rev-vdW-DF2 run on Mo(111) with adsorbed CHNC finished: shortest bond from adsorbate C to surface Mo = 2.15 Å, shortest bond from adsorbate N to surface Mo = 2.15 Å, longest C-N bond length within the adsorbate = 1.41 Å, C-H bond length within the adsorbate = 1.10 Å